Simulation summary

Formula  Symmetry  Case  Theory  Remark  Principal ¹H hyperfine value (smallest in size) [MHz]  Principal ¹H hyperfine value (middle in size) [MHz]  Principal ¹H hyperfine value (largest in size) [MHz]
quartz (SiO₂)  P3₂21  complex of a substitutional N impurity at the O site and an interstitial H atom, charge -1, spin 1/2, about C1 symmetry, nucleus: H with 1 N at 1.08 Å, part of the defect and with the most spin  DFT-HSE06  this charge is never the stable one  -6.34  -7.08  72.4
periclase (MgO)  -  complex of the Mg vacancy and an interstitial H atom, charge +1, spin 1, about Cs symmetry, nucleus: H with 1 O at 0.98 Å, part of the defect, 3.14 Å from the atom with the most spin  DFT-HSE06  HSE06, which gave the structure, may spread the hole too far  -1.17  -2.30  4.13
zircon-type HfSiO₄  -  complex of a substitutional N impurity at the O site and an interstitial H atom, charge +1, spin 1/2, about C1 symmetry, nucleus: H with 1 N at 1.03 Å and 1 Hf at 2.55 Å, part of the defect, 1.03 Å from the atom with the most spin  DFT-HSE06  this charge is never the stable one  4.56  -54.7  -90.6
α-Al2O3  R-3c  interstitial H next to interstitial H, charge -1, spin 1/2, about C1 symmetry, nucleus: H with 2 Al at 1.91 to 1.94 Å and 6 O at 2.01 to 2.05 Å, part of the defect and with the most spin  DFT-HSE06  this charge is never the stable one  1404  1405  1429
diamond cubic Si  Fd-3m  interstitial Fe next to interstitial H, charge 0, spin 3/2, about Cs symmetry, nucleus: H with 1 Si at 1.58 Å, part of the defect, 3.47 Å from the atom with the most spin  DFT-HSE06  -  4.99  5.04  9.94
zinc blende GaAs  -  complex of the As vacancy and an interstitial H atom, charge -1, spin 1/2, about C1 symmetry, nucleus: H with 1 Ga at 1.58 Å, part of the defect, 2.56 Å from the atom with the most spin  DFT-HSE06  this charge is never the stable one  -5.86  -6.88  9.94
Si2N2O  Cmc21  O on N's site next to interstitial H, charge -1, spin 1/2, about C1 symmetry, nucleus: H with 1 Si at 1.47 Å, part of the defect, 2.75 Å from the atom with the most spin  DFT-HSE06  this charge is never the stable one  56.0  62.5  71.3
monoclinic ZrO2  P21/c  vacancy of O next to interstitial H, charge -2, spin 1/2, on the O site with 4 Zr at a mean 2.21 Å, about C1 symmetry, nucleus: H with 2 Zr at 1.98 to 2.07 Å and 1 O at 2.27 Å, part of the defect, 3.49 Å from the atom with the most spin  DFT-HSE06  -  1.57  2.63  7.47
monoclinic HfO2  P21/c  Si on Hf's site next to interstitial H, charge 0, spin 1/2, about C1 symmetry, nucleus: H with 1 O at 1.00 Å, part of the defect, 1.9 Å from the atom with the most spin  DFT-HSE06  this charge is never the stable one  -37.9  -39.2  74.9
wurtzite GaN  -  complex of an interstitial F atom and an interstitial H atom, charge +1, spin 1/2, about C1 symmetry, nucleus: H with 1 N at 1.02 Å, part of the defect, 1.02 Å from the atom with the most spin  DFT-HSE06  a lower, rearranged state exists  4.12  -58.5  -101
wurtzite AlN  -  interstitial H atom, charge 0, spin 1/2, about C3v symmetry, nucleus: H with 3 Al at 1.97 Å and 3 N at 2.10 to 2.11 Å, part of the defect and with the most spin  DFT-HSE06  this charge is never the stable one  1156  1156  1156